DFT results

Ba2 Ge1 Pb1 S8 Sr2 (space group Pm) was studied in DFT-PBEsol (remark: doubtful), where its directionally averaged hole effective mass (harmonic mean) equals 0.423 m_e.

Within DFT (LDA), Cd1 Ge1 K2 S2 Se2 (space group C2) (remark: doubtful) is found to have a directionally averaged hole effective mass (harmonic mean) of 0.756 m_e.

chalcopyrite ZnSiSb2 was studied in DFT (LDA), where its directionally averaged hole effective mass (harmonic mean) equals 0.070 m_e.

Be2 Se1 Te1 (space group I-42d) was studied in rSCAN, where its directionally averaged hole effective mass (harmonic mean) equals 0.420 m_e.

Cd2 Pb1 Rb2 Se4 (space group C2/m) was studied in DFT-PBEsol (remark: doubtful), where its directionally averaged hole effective mass (harmonic mean) equals 0.995 m_e.

Within DFT-PBEsol, RbAgAu2Se2 (space group C2/m) is found to have a directionally averaged hole effective mass (harmonic mean) of 0.400 m_e, a shear modulus (VRH average) of 7.74 GPa, a Young's modulus (Voigt–Reuss–Hill average) of 19.75 GPa, a maximum zone-centre vibrational frequency of the computational cell of 253.9 cm⁻¹, a formation energy referenced to the P-3m1 phases of RbAg3Se2 and RbAu3Se2 of -13.62 meV/atom and a VRH Poisson's ratio of 0.275.

Within DFT-HSE06, Cu2 In2 S3 Se1 (space group C2) is found to have a directionally averaged hole effective mass (harmonic mean) of 0.413 m_e and a formation energy referenced to the I-42d phases of CuInSe2 and CuInS2 of 3.328 meV/atom.

Within rVV10, an isolated sheet of As1 Cl1 Te1 (space group P63mc) (1L) is found to have a directionally averaged hole effective mass (harmonic mean) of 1.005 m_e.